First-principles data

| Crystal | System | Method | Remark | Result |
|---|---|---|---|---|
| aq. reaction producing HF + SiH₃(OH) from SiH₃F + H₂O | undissociated molecules at 1 mol/L in pure water, no explicit solvent | ωB97M-V/SMD//B3LYP-D4 | checked against only a few measurements; the continuum hydrates HF too weakly | ΔG_rxn at 25 °C 32.3 kJ mol⁻¹; electronic energy change of the reaction 41.3 kJ mol⁻¹ |
| reaction H₃PO₄ + Ga(OH)₂(NH₂)(H₂O) → NH₃ + P(O)(OH)₂(OGa(OH)₂(H₂O)) in water | undissociated molecules at 1 mol/L in pure water, no explicit solvent | r²SCAN-D4/SMD//B3LYP-D4 | checked against only a few measurements | ΔG_rxn at 25 °C 3.5 kJ mol⁻¹ |
| the aqueous reaction H2O2 + SiBr(SiH3)3 → HBr + Si(OOH)(SiH3)3 | undissociated molecules at 1 mol/L in pure water, no explicit solvent | ωB97M-V/SMD//B3LYP-D4 | checked against only a few measurements | ΔG_rxn at 25 °C 40.2 kJ mol⁻¹; electronic energy change of the reaction 45.4 kJ mol⁻¹ |
| the aqueous reaction CH3C(O)OOH + GeF2(GeH3)2 → CH3COOH + GeF2(GeH3)(OGeH3) | undissociated molecules at 1 mol/L in pure water, no explicit solvent | ωB97M-V/SMD//B3LYP-D4 | checked against only a few measurements | ΔG_rxn at 25 °C -379.0 kJ mol⁻¹; electronic energy change of the reaction -385.6 kJ mol⁻¹ |
| the aqueous reaction HOOCCOOH + Zn(OH)(OGa(OH)2(H2O))(H2O)2 → Zn(OH)(OC(O)(C(O)(OH)))(H2O)2 + Ga(OH)3(H2O) | undissociated molecules at 1 mol/L in pure water, no explicit solvent | r²SCAN-D4/SMD//B3LYP-D4 | checked against only a few measurements | ΔG_rxn at 25 °C -1.4 kJ mol⁻¹ |
| aqueous-phase reaction between H₂O and Sn(OH)₃(OIn(OH)₂(H₂O)) producing In(OH)₃(H₂O) and Sn(OH)₄ | undissociated molecules at 1 mol/L in pure water, no explicit solvent | ωB97M-V/SMD//B3LYP-D4 | checked against only a few measurements | ΔG_rxn at 25 °C -1.9 kJ mol⁻¹; electronic energy change of the reaction 34.0 kJ mol⁻¹ |
| aq. reaction producing SiF₂Br(SiH₃) + SiH₃Br from Br₂ + SiF₂(SiH₃)₂ | undissociated molecules at 1 mol/L in pure water, no explicit solvent | ωB97M-V/SMD//B3LYP-D4 | checked against only a few measurements | ΔG_rxn at 25 °C -298.1 kJ mol⁻¹; electronic energy change of the reaction -299.4 kJ mol⁻¹ |
| aq. reaction producing HCl + Ge(OH)₃(OOH) from H₂O₂ + GeCl(OH)₃ | undissociated molecules at 1 mol/L in pure water, no explicit solvent | ωB97M-V/C-PCM//B3LYP-D4 | checked against only a few measurements | ΔG_rxn at 25 °C 42.3 kJ mol⁻¹ |
| aq. reaction producing GeH₃(OH) + GeF(OH)₂(OGeH₃) from HF + Ge(OH)₂(OGeH₃)₂ | undissociated molecules at 1 mol/L in pure water, no explicit solvent | PBE0-D3(BJ)/SMD//B3LYP-D4 | checked against only a few measurements; the continuum hydrates HF too weakly | ΔG_rxn at 25 °C -23.2 kJ mol⁻¹ |
| aq. reaction producing HCl + SiFCl(OH)₂ from HF + SiCl₂(OH)₂ | undissociated molecules at 1 mol/L in pure water, no explicit solvent | ωB97M-V/C-PCM//B3LYP-D4 | checked against only a few measurements | ΔG_rxn at 25 °C -48.2 kJ mol⁻¹ |
| the aqueous reaction H2O + SiH(OH)2(SiH3) → SiH(OH)3 + SiH4 | undissociated molecules at 1 mol/L in pure water, no explicit solvent | PBE0-D3(BJ)/SMD//B3LYP-D4 | checked against only a few measurements | ΔG_rxn at 25 °C -112.4 kJ mol⁻¹ |
| the aqueous reaction H2O + GaCl2(SbH2)(H2O) → GaCl2(OH)(H2O) + SbH3 | undissociated molecules at 1 mol/L in pure water, no explicit solvent | ωB97M-V/C-PCM//B3LYP-D4 | checked against only a few measurements | ΔG_rxn at 25 °C 7.5 kJ mol⁻¹ |
| the aqueous reaction H2SO4 + Si(OH)(OSiH3)3 → H2O + Si(OSiH3)3(OS(O)2(OH)) | undissociated molecules at 1 mol/L in pure water, no explicit solvent | DLPNO-CCSD(T)/CBS//B3LYP-D4 plus ωB97M-V/SMD solvation | checked against only a few measurements | ΔG_rxn at 25 °C 17.0 kJ mol⁻¹ |
| the aqueous reaction H2O2 + Si(OH)3(OSi(OH)3) → Si(OH)3(OOH) + Si(OH)4 | undissociated molecules at 1 mol/L in pure water, no explicit solvent | LC-ωPBE-D3(BJ)/SMD//B3LYP-D4 | checked against only a few measurements | ΔG_rxn at 25 °C 28.0 kJ mol⁻¹ |
| aq. reaction producing H₂O + GeH₃F from HF + GeH₃(OH) | undissociated molecules at 1 mol/L in pure water, no explicit solvent | LC-ωPBE-D3(BJ)/SMD//B3LYP-D4 | checked against only a few measurements; the continuum hydrates HF too weakly | ΔG_rxn at 25 °C -31.5 kJ mol⁻¹ |
| aqueous-phase reaction between NH₂OH and Ta(O)(OH)₂(OTa(O)(OH)₂) producing Ta(O)(OH)₂(ONH₂) and Ta(O)(OH)₃ | undissociated molecules at 1 mol/L in pure water, no explicit solvent | LC-ωPBE-D3(BJ)/SMD//B3LYP-D4 | checked against only a few measurements | ΔG_rxn at 25 °C -12.3 kJ mol⁻¹ |
| solution-phase process HCl + [Al(OH)₃(NH₂)]⁻ → NH₃ + [AlCl(OH)₃]⁻ (solvent: water) | undissociated molecules at 1 mol/L in pure water, no explicit solvent | LC-ωPBE-D3(BJ)/SMD//B3LYP-D4 | checked against only a few measurements | ΔG_rxn at 25 °C -127.0 kJ mol⁻¹ |
| solution-phase process H₂O₂ + [Si(OH)₃(SiH₂BH₃)]⁻ → H₂O + [Si(OH)₃(OSiH₂BH₃)]⁻ (solvent: water) | undissociated molecules at 1 mol/L in pure water, no explicit solvent | PBE0-D3(BJ)/SMD//B3LYP-D4 | checked against only a few measurements | ΔG_rxn at 25 °C -521.7 kJ mol⁻¹ |
| aq. reaction producing CH₃COOH + Ge(OH)(GeH₃)₂(OSiH₃) from CH₃C(O)OOH + Ge(OH)(GeH₃)₂(SiH₃) | undissociated molecules at 1 mol/L in pure water, no explicit solvent | r²SCAN-D4/SMD//B3LYP-D4 | checked against only a few measurements | ΔG_rxn at 25 °C -428.3 kJ mol⁻¹ |
| aq. reaction producing SiH(OH)(SiH₃)₂ + SiH₄ from H₂O + SiH(SiH₃)₃ | undissociated molecules at 1 mol/L in pure water, no explicit solvent | DLPNO-CCSD(T)/CBS//B3LYP-D4 plus ωB97M-V/SMD solvation | checked against only a few measurements | ΔG_rxn at 25 °C -53.1 kJ mol⁻¹ |
| the aqueous reaction H3PO4 + Te(GeH3)(GeH2OH) → P(O)(OH)2(OGeH2OH) + TeH(GeH3) | undissociated molecules at 1 mol/L in pure water, no explicit solvent | LC-ωPBE-D3(BJ)/SMD//B3LYP-D4 | checked against only a few measurements | ΔG_rxn at 25 °C 12.7 kJ mol⁻¹ |
| the aqueous reaction Si(NH2)4 + H2O → NH3 + Si(OH)(NH2)3 | undissociated molecules at 1 mol/L in pure water, no explicit solvent | DLPNO-CCSD(T)/CBS//B3LYP-D4 plus ωB97M-V/SMD solvation | checked against only a few measurements | ΔG_rxn at 25 °C -50.5 kJ mol⁻¹ |
| solution-phase process H₂O₂ + [Ga(OH)₃(NH₂)]⁻ → NH₃ + [Ga(OH)₃(OOH)]⁻ (solvent: water) | undissociated molecules at 1 mol/L in pure water, no explicit solvent | DLPNO-CCSD(T)/CBS//B3LYP-D4 plus ωB97M-V/SMD solvation | checked against only a few measurements | ΔG_rxn at 25 °C -46.6 kJ mol⁻¹ |
| aqueous reaction H2O2 + H8OSi4 (SMILES O[SiH]1[SiH2][SiH2][SiH2]1) → H2O + H8O2Si4 (SMILES O[SiH]1O[SiH2][SiH2][SiH2]1) | undissociated molecules at 1 mol/L in pure water, no explicit solvent | ωB97M-V/C-PCM//B3LYP-D4 | checked against only a few measurements | ΔG_rxn at 25 °C -550.9 kJ mol⁻¹ |
| the aqueous reaction H3PO4 + Ge(OH)4 → H2O + P(O)(OH)2(OGe(OH)3) | undissociated molecules at 1 mol/L in pure water, no explicit solvent | LC-ωPBE-D3(BJ)/SMD//B3LYP-D4 | checked against only a few measurements | ΔG_rxn at 25 °C 5.2 kJ mol⁻¹ |
| the aqueous reaction HF + SiH(SiH3)3 → SiHF(SiH3)2 + SiH4 | undissociated molecules at 1 mol/L in pure water, no explicit solvent | LC-ωPBE-D3(BJ)/SMD//B3LYP-D4 | checked against only a few measurements; the continuum hydrates HF too weakly | ΔG_rxn at 25 °C -76.4 kJ mol⁻¹ |
| aq. reaction producing SiH₃(OH) + SiCl(OH)₃ from HCl + Si(OH)₃(OSiH₃) | undissociated molecules at 1 mol/L in pure water, no explicit solvent | PBE0-D3(BJ)/SMD//B3LYP-D4 | checked against only a few measurements | ΔG_rxn at 25 °C 9.7 kJ mol⁻¹ |
| aqueous-phase reaction between HF and B(NH₂)₂(NHB(OH)₂) producing B(NH₂)₃ and BF(OH)₂ | undissociated molecules at 1 mol/L in pure water, no explicit solvent | r²SCAN-D4/SMD//B3LYP-D4 | ωB97M-V favors borates' fluorination far too much, to judge by measurements; the continuum hydrates HF too weakly | ΔG_rxn at 25 °C -54.0 kJ mol⁻¹ |
| reaction of Si(NH₂)₃(N(CH₃)₂) with HF in water to form CH₃(NHCH₃) and SiF(NH₂)₃ | undissociated molecules at 1 mol/L in pure water, no explicit solvent | r²SCAN-D4/SMD//B3LYP-D4 | checked against only a few measurements; the continuum hydrates HF too weakly | ΔG_rxn at 25 °C -118.9 kJ mol⁻¹ |
| aq. reaction producing CH₃COOH + Ge(OSiH₃)₄ from CH₃C(O)OOH + Ge(SiH₃)(OSiH₃)₃ | undissociated molecules at 1 mol/L in pure water, no explicit solvent | r²SCAN-D4/SMD//B3LYP-D4 | checked against only a few measurements | ΔG_rxn at 25 °C -419.9 kJ mol⁻¹ |
| aqueous reaction CH3COOH + Ga(OH)2(PH2)(H2O) → Ga(OH)2(OC(O)(CH3))(H2O) + PH3 | undissociated molecules at 1 mol/L in pure water, no explicit solvent | LC-ωPBE-D3(BJ)/SMD//B3LYP-D4 | checked against only a few measurements | ΔG_rxn at 25 °C -32.8 kJ mol⁻¹ |
| aq. reaction producing SiH₃(NH₂) + Si(OH)₃(NHSiH₃) from H₂O + Si(OH)₂(NHSiH₃)₂ | undissociated molecules at 1 mol/L in pure water, no explicit solvent | ωB97M-V/C-PCM//B3LYP-D4 | checked against only a few measurements | ΔG_rxn at 25 °C -40.0 kJ mol⁻¹ |